PBEsol ΔSCF on r2SCAN+rVV10 geometries predicts that a surface N atom (bonded to 2 H and Al, and to Al of the adsorbate; donating 2 H bonds to N; level with the adsorbate-free surface's top heavy atom) beside the adsorbed product of the step N-AlMeCl* + NH3 → N-AlCl(NH2)* + CH4 (earlier: AlMe2Cl monomer binds at N-H and loses Me as CH4) on AlN(10-10) with coadsorbed NH2 and H, one on each first-layer Al and N atom, respectively (coverage 1.08 per nm²) (remark: its lab check passed, but had no case like this; the product may have lower forms) has a core-level N 1s binding energy (from the vacuum level of the adsorbate-free surface, calibrated to one measured line) of 402.76 eV and a core-level N 1s binding-energy shift (relative to the substrate's own line) of 1.82 eV. HSE06 on r2SCAN geometries gives an O atom (bonded to 2 In and 2 Zn; 3.47 Å from the defect) at an O vacancy holding one H (charge -1; as H on metal; the missing O was bonded to 1 In and 3 Zn; nearest metals In at 1.4 Å, Zn at 2.2 Å, Zn at 2.4 Å, Zn at 3.0 Å and In at 3.2 Å) in amorphous InGaZnO4 (remark: such values missed their lab check; a learned potential made the glass; metals trap two of the electrons, and in HSE06 such forms are almost never as stable as charge +1; includes a lasting rearrangement of the glass) a quadrupole coupling C_Q of ¹⁷O of 3.80 MHz. ωB97M-V without VV10//ωB97X-D3(BJ) predicts that gaseous InCl(NMe2)2 (name: chlorobis(dimethylamido)indium) (remark: not checked against measurements) has a mean static electronic polarizability of 18.0 Å³. r2SCAN+rVV10 predicts that the etch step NF3(g) → F (on 3 Mo) + NF2 (on 1 Mo) (NF3 breaking its N-F bond) on bare Mo(110) (1.12 nm² cell) has a F-N distance at the transition state (a bond that the reaction breaks) of 1.52 Å and a lower bound on the transition state's imaginary frequency of 387 cm-1. PBEsol on rescaled r2SCAN geometries (VASP) gives He in an interstitial site at the intrinsic (111) stacking fault in InSb [F-43m, #216] (charge 0) (remark: not checked against measurements) a segregation energy (on the lowest site in the fault, negative if bound) of -0.101 eV. LAK + Landauer transport gives the fcc Rh(111) / ~10 Å melt-quenched Ti3SiN4 / fcc Rh(111) junction (the lowest in energy of 3 small samples, listed from the bottom up, close-packed rows parallel, the two leads aligned) (remark: the same calculation in r2SCAN missed its lab check on sharp joins of pure metals; a learned potential made the glass) a specific resistance of 11.0 fΩ m², a mean electron reflection probability of 96.1 % and a Landauer conductance per area of 0.08754 ×10¹⁵ S/m². transition-state theory on HSE06-D3(BJ)//r2SCAN+rVV10 predicts that the reaction O-H* + Mo(cht)(CO)3 → O-Mo(CO)3(cht·H)* (Mo(cht)(CO)3 = tricarbonyl(cycloheptatriene)molybdenum) at a full inhibitor layer of trimethoxy(propyl)silane (bound by Si(nPr)(OMe)3 + H* → SiC5H13O2* + CH4O; 2.8 per nm²), less one molecule per cell, on amorphous SiO2 surface with an OH density of 4.1 nm⁻² (1.45 nm² cell, gas at 10 Pa) (remark: not checked against measurements; an unconfirmed saddle; one patch of a glass that a learned potential made; the product can fall back, so it assumes a further step that takes 1 s; the slab has a lower form; with estimated vibrations) has a log10 of the net rate per site in s⁻¹, ignoring competing reactions (150 °C) of -11.7, a log10 of the net rate per site in s⁻¹, ignoring competing reactions (250 °C) of -12.2 and a log10 of the net rate per site in s⁻¹, ignoring competing reactions (350 °C) of -12.5. CCSD(T)//ωB97X-D3(BJ) predicts that the gas-phase dissociative ionization e⁻ + iPrNH2 → NHiPr + H⁺ + 2 e⁻ (parent molecule: isopropylamine) has a thermochemical threshold energy at 0 K of 17.86 eV. RPBE on r2SCAN+rVV10 geometries predicts that lone Co atom on a substrate-free pristine 1H-MoTe2 single layer (remark: not checked against measurements) has a barrier to pass through the sheet from its deepest site of 2.08 eV. r2SCAN+rVV10 predicts that a free-standing Hf0.5Zr0.5O2 slab (parent phase: monoclinic P21/c, orientation: (111), cation layers: 5) (Hf and Zr in alternate planes, 1×2 cell, bare) (remark: not checked against measurements) has a mean cation Bader charge in cation layer 1 (counted from the surface, mean of both faces) of 2.62 e, a mean cation Bader charge in cation layer 2 (counted from the surface, mean of both faces) of 2.67 e and a mean cation Bader charge in cation layer 3 (counted from the surface, mean of both faces) of 2.66 e. PBE0-D3(BJ) gives gaseous ReF5 a dipole moment of 0.00 D, a HOMO energy of -8.24 eV, a computed HOMO-LUMO gap of 4.25 eV, a zero-point energy of 29.5 kJ/mol, a standard entropy at 298 K of 361 J/(mol K) and a harmonic wavenumber of the strongest infrared band of 661 cm-1. RPBE//r2SCAN+rVV10 gives the reaction HCl(g) → HCl(surface, split or whole) on amorphous HfO2 with 6.7 OH per nm², after adsorbing 3.3 HCl per nm² (1.20 nm² cell) (remark: not checked against measurements; a rebuilt layer, which a real surface needn't reach; one patch of a glass that a learned potential made) a mean reaction energy (from zero up to this coverage) of -0.69 eV and a mean reaction energy (from 1.7 per nm² up to this coverage) of -0.61 eV. HISS + one-dimensional multiphonon theory with HSE06 coupling gives Mn on Ga's site in β-Ga2O3 [C2/m] (on the Ga site with 6 O neighbours at a mean 2.00 Å, net spin 4 μB at charge 0 and 5 μB at charge -1) (remark: the host also self-traps holes; from an extrapolated curve; other routes probably dominate; such values missed their lab check badly, and real capture can be far faster) a direct multiphonon capture cross-section at 300 K (hole capture at charge -1) of 2e-22 cm². ωB97M-V/SMD//B3LYP-D4 gives the cleavage of the Si–H bond in the SiGe cluster model Si(GeH3)3-H by aqueous F⁻ (3 further explicit waters, etchant at 1 mol/L, associative path) (remark: this method missed its lab check) a Gibbs energy of the reactant complex relative to the separated reactants (25 °C) of 30.5 kJ/mol, a Gibbs energy of the first transition state relative to the separated reactants (Si-F forms, 25 °C) of 69.5 kJ/mol, a Gibbs energy of the intermediate relative to the separated reactants (adduct, 25 °C) of 53.1 kJ/mol, a Gibbs energy of the second transition state relative to the separated reactants (Si-H breaks and H transfer, 25 °C) of 128.5 kJ/mol and a Gibbs energy of the product complex relative to the separated reactants (25 °C) of -3.7 kJ/mol. r2SCAN+rVV10 predicts that monoclinic ZrO2 of space group P21/c doped with La (6.25% of cation sites) and Ge (3.12% of cation sites), compensated by vacancies on 1.56% of O sites (stress-free, one quasi-random Zr29La2GeO63 cell) has a mean static permittivity (at fixed strain) of 20.6, a lowest principal static permittivity (at fixed strain) of 17.0, a middle principal static permittivity (at fixed strain) of 21.5 and a highest principal static permittivity (at fixed strain) of 23.3. harmonic transition-state theory on RPBE//rev-vdW-DF2 gives the reaction Ti(CH2)Cl3* → TiCl3* + CH2* on Si-terminated C49-TiSi2(021) (axes a < c < b) a log10 of the forward rate constant in s⁻¹ (200 °C) of 9.5, a log10 of the forward rate constant in s⁻¹ (300 °C) of 10.1 and a log10 of the forward rate constant in s⁻¹ (400 °C) of 10.4.